Simulation summary

r²SCAN+rVV10 run on a shorted capacitor of polar (Pca21) Hf0.5Zr0.5O2 (111) between Ru(0001) electrodes, 6 cation planes thick, ordered alloy, at +1% biaxial strain, hcp Ru strained to fit the film, abrupt single-domain model, polarization counted from cubic fluorite, at the interface that the polarization points away from (remark: not checked against measurements) finished: surface density of contacts between the film's O and the electrode's Ru = 10.8 per nm², closest O(film)···Ru(electrode) contact = 1.98 Å, interatomic distance averaged over O(film)···Ru(electrode) contacts = 2.17 Å, surface density of contacts between the film's Zr and the electrode's Ru = 17.3 per nm², closest Zr(film)···Ru(electrode) contact = 2.94 Å, interatomic distance averaged over Zr(film)···Ru(electrode) contacts = 3.43 Å